Simulation summary

DD-r2SCAN predicts that the complex formed by a Hf dopant on an In site and a Zn dopant on an In site in bixbyite indium oxide in Ia-3, no. 206 (ground-state structure at each charge state q) (remark: not checked against measurements) has a relaxation volume of the defect with charge 0 of -4.9 Å3, a minimum dE_f/dε over defect orientations for biaxial tensile strain in the (001) plane, charge state 0 of 51 meV/%, a max. slope of formation energy vs. (001) biaxial tensile strain across orientational variants of the defect, charge 0 of 68 meV/%, a lowest slope of formation energy vs. tensile strain among defect orientations, uniaxial stress along [110], charge 0 of 14 meV/% and a highest slope of formation energy vs. tensile strain among defect orientations, uniaxial stress along [110], charge 0 of 33 meV/%.
HSE gives a Sb dopant on an In site in ZB indium phosphide (ground-state structure at each charge state q) a relaxation volume of the defect with charge 0 of 12.1 Å3, a dE_f/dε for biaxial strain in the (001) plane, tension positive, q = 0 of -49 meV/% and a strain derivative of the defect formation energy under uniaxial tension along [110], charge state 0 of -24 meV/%.
GGA-PBEsol gives interstitial Ni in BN in F-43m (in the lowest form on its migration path) (remark: a rival form or path lies close; not checked against measurements) a ΔV_rel (q = +2, EF = EV) of 14.2 Å3 and a relaxation volume for q = +2, EF at the CBM of 15.1 Å3.
HSE predicts that the complex formed by a B dopant on a C site and a Ge dopant on a Si site in 4H-silicon carbide (ground-state structure at each charge state q) (remark: not checked against measurements) has a ΔV_rel (q = -1, EF = EV) of 8.1 Å3, a relaxation volume for q = -1, EF at the CBM of 7.7 Å3, a gradient of formation energy against tensile biaxial strain, (001) plane, charge -1, p-type limit (EF at VBM) of -177 meV/%, a strain sensitivity of the defect formation energy under [100] uniaxial tensile stress, signed minimum over orientations (q = -1, Fermi level at VBM) of -73 meV/% and a strain coefficient of the formation energy (tension positive) for uniaxial loading along [100] with free lateral relaxation, most positive over orientations, charge -1, Fermi level at EV of -68 meV/%.